Computed values

When La6YLuO12 in R-3 is calculated with DFT (PBE), the mixing enthalpy with respect to R$\bar{3}$ La$_{3}$YO$_{6}$ and R$\bar{3}$ La$_{3}$LuO$_{6}$ is 4.773 meV/atom.